Simulation summary

[r2SCAN+rVV10] Zn2HfGeO6 in R3: calculated smallest direct gap = 3.80 eV